Computed values

[r2SCAN+rVV10] A15 V3Ir, Au_Ir center, site fraction 1/8: substitutional energy = 1.87 eV
[optB88-vdW] SnPSe3 (P21/c), Bi substituting for Se (site 2 of 3), 1 in 24 (remark: doubtful: it includes the strain energy of another functional's geometry): substitutional energy = 0.83 eV
[PET-OMat-S (machine-learned potential)] Ta3Ir (Pm-3n), Hf substituting for Ta, 1 in 24: substitutional energy = 0.07 eV
[HSE] trigonal Zn8Se3Te5 (P3m1), Sb_Te center (site 5 of 5), site fraction 1/15 (remark: doubtful: it includes the strain energy of another functional's geometry): substitutional energy = 1.91 eV
[r²SCAN] FePt2Ni9 (P4/mmm), Ag substituting for Pt, 1 in 8: substitutional energy = 1.20 eV
[rev-vdW-DF2] monoclinic Mg2Pb3S5 (C2/m), Na_Mg center, site fraction 1/6 (remark: doubtful: it includes the strain energy of another functional's geometry): substitutional energy = 1.14 eV
[SevenNet-l3i5 (machine-learned potential)] orthorhombic WGeSi (Fmm2), Ni_Si center (site 2 of 3), site fraction 1/12: substitutional energy = 0.86 eV
[r²SCAN] tetragonal Pd3NiSe4 (P42/m), Bi_Pd center (site 1 of 2), site fraction 1/12: substitutional energy = 0.85 eV
[HSE] D024 TiPd3 (P63/mmc), Li substituting for Pd (site 2 of 2), 1 in 36: substitutional energy = 0.87 eV
[BLYP] ZrW2O8 (Pmn21), Ta substituting for Zr, 1 in 4 (remark: doubtful: it includes the strain energy of another functional's geometry): substitutional energy = 2.60 eV
[r2SCAN+D3(BJ)] triclinic InGa3Al2As6 (P1), Sn_In center, site fraction 1/4 (remark: doubtful): substitutional energy = 1.24 eV
[GGA-PBEsol] monoclinic GaAl3N4 (P21), Si_Ga center, site fraction 1/4: substitutional energy = 0.97 eV
[GGA-PBEsol] trigonal Be3Zn3SeTe5 (P3m1), I_Te center (site 5 of 5), site fraction 1/15: substitutional energy = 1.24 eV
[HSE] La2Cu4AlSn3 (C222), In substituting for Sn (4-fold site), 1 in 9: substitutional energy = 0.27 eV
[PET-OMat-S (machine-learned potential)] trigonal Pt2Ge (P31m), Co_Ge center (site 1 of 2), site fraction 1/9: substitutional energy = 1.52 eV
[rev-vdW-DF2] monoclinic BaSrGe3 (C2/c), Bi_Ge center (site 2 of 3), site fraction 1/18 (remark: doubtful: it includes the strain energy of another functional's geometry): substitutional energy = 0.07 eV
[PET-OMAD-S (machine-learned potential)] orthorhombic Ca2MgCu3Sn4 (C222), Li_Ca center, site fraction 1/6: substitutional energy = 1.60 eV
[GGA-PBEsol] NbMnPd2 (P4/mmm), V substituting for Nb, 1 in 8 (remark: doubtful): substitutional energy = 0.13 eV
[MS0] Mo2Se3Te (Pm), In substituting for Mo (next to 2 Mo, 5 Se and 1 Te), 1 in 8 (remark: doubtful: it includes the strain energy of another functional's geometry): substitutional energy = 2.31 eV
[GGA-PBEsol] hexagonal Sr2Zn2Sb2O (P63/mmc), Al_Zn center, site fraction 1/12: substitutional energy = 0.04 eV
[GGA-PBEsol] Sc2Zn2O5 (R3m), Y substituting for Sc (5-fold site), 1 in 8: substitutional energy = 1.14 eV
[rev-vdW-DF2] Ni3Si (Pm-3m), Au substituting for Si, 1 in 8 (remark: doubtful: it includes the strain energy of another functional's geometry): substitutional energy = 2.75 eV
[r²SCAN] chalcopyrite CdSiAs2 (I-42d), Sb substituting for Cd, 1 in 8: substitutional energy = 2.54 eV
[mBEEF] Ba2MnWO6 (I4/mmm), Ta substituting for W, 1 in 4 (remark: not the ground state; doubtful: it includes the strain energy of another functional's geometry): substitutional energy = -1.99 eV
[r²SCAN] orthorhombic La2Pt5Zn5 (Pmmm), Fe_Pt center (next to 6 Zn), site fraction 1/10: substitutional energy = 2.02 eV
[GGA-PBEsol] orthorhombic MnFePtNi5 (Pmmm), Re_Mn center, site fraction 1/4: substitutional energy = 0.79 eV
[r²SCAN] tetragonal Ba3ZnN2O (P4/mmm), As_N center, site fraction 1/8: substitutional energy = -0.25 eV
[GGA-PBEsol] Sc2CrC2 (C2/m), V substituting for Cr, 1 in 6: substitutional energy = -0.19 eV
[GGA-PBEsol] L12 AuCu3, Nb_Cu center, site fraction 1/24: substitutional energy = 0.91 eV
[HSE] cubic Li3Tl (Fm-3m), Sn_Tl center, site fraction 1/8: substitutional energy = -0.69 eV
[r²SCAN] monoclinic HfSi2 (C2/c), Sc_Hf center, site fraction 1/10: substitutional energy = -0.17 eV
[r²SCAN] monoclinic Pt2NiCuAl6 (Cm), Mn_Pt center (next to 8 Al, 2 Cu and 1 Pt), site fraction 1/6: substitutional energy = 3.04 eV